{"compound": "TiN(111), with a full layer of NH in the places of the next N", "system": "surface N atom (bonded to H and 3 Ti, and to Zr of the adsorbate; 0.1 Å above the adsorbate-free surface's top heavy atom; one of 2 alike) beside the adsorbed product of the step N-H* + Zr(NMe2)4 → N-Zr(NMe2)3* + HNMe2, coverage 1.08 per nm²", "method": "r²SCAN on r²SCAN+rVV10 geometries", "remark": "an idealized termination; the product may have lower forms", "N Bader charge (ground state) [e]": -1.56, "QTAIM charge of N in the presence of the core hole, including the hole's charge [e]": -1.38, "spread of the N 1s initial-state shifts across like atoms (highest minus lowest) [eV]": 0.06}
{"compound": "hydroxylated monoclinic HfO2(001), with 7.6 bridging OH per nm²", "system": "N atom (in C8H24N4Ta; bonded to 2 C and Ta, and to Hf of the surface; one of 2 alike) of the adsorbed product of the step O-H* + Ta(NMe2)5 → O-Ta(NMe2)4* + HNMe2, coverage 0.95 per nm²", "method": "r²SCAN on r²SCAN+rVV10 geometries", "remark": "the product may have lower forms", "N Bader charge (ground state) [e]": -1.24, "QTAIM charge of N in the presence of the core hole, including the hole's charge [e]": -1.19, "adsorbate's uptake of Bader electrons in response to core ionisation (overstates the charge transfer)": 0.22, "spread of the N 1s initial-state shifts across like atoms (highest minus lowest) [eV]": 0.21}
{"compound": "bare AlN(10-10)", "system": "surface N atom (bonded to 4 Al; 0.1 Å below the adsorbate-free surface's top heavy atom) beside the adsorbed product of the step TiCl4 → TiCl3* + Cl*, coverage 1.08 per nm²", "method": "r²SCAN on r²SCAN+rVV10 geometries", "remark": "the product may have lower forms", "N Bader charge (ground state) [e]": -2.38, "QTAIM charge of N in the presence of the core hole, including the hole's charge [e]": -1.75}